With r²SCAN, we obtain for CuAg2Au in P4mm a free-carrier plasma frequency of 8.22 eV, an RMS Fermi velocity of 12.4 ×10⁵ m/s, a product of electrical resistivity ρ and carrier mean free path λ of 9.33 ×10⁻¹⁶ Ω m², a minimum plasma frequency of 7.99 eV, a Drude plasma energy (maximum over directions) of 8.33 eV and a ρλ product along the best axis of 8.92 ×10⁻¹⁶ Ω m².
With r2SCAN+rVV10, we obtain for AgHgCl4 in P21/c an Ag 4d orbital occupancy per atom of 9.5, a normalized first moment of the occupied Ag 4d projected density of states about the VBM of -3.18 eV, a Hg 5d orbital occupancy per atom of 9.9, a normalized first moment of the occupied Hg 5d projected density of states about the VBM of -5.56 eV, a Cl 3p orbital occupancy per atom of 5.5 and a normalized first moment of the occupied Cl 3p projected density of states about the VBM of -2.19 eV.
With r2SCAN+U, we obtain for Rb4Fe2O5 in C2/c a mean Bader basin volume V_Bader of Rb of 25.9 Å^3, a mean Bader basin volume V_Bader of Fe of 10.3 Å^3 and a mean Bader basin volume V_Bader of O of 18.3 Å^3.
With r²SCAN, we obtain for FeNi2Au in Pmmm a magnetization of 1.04 T and a spin polarization P at the Fermi energy of -42 %.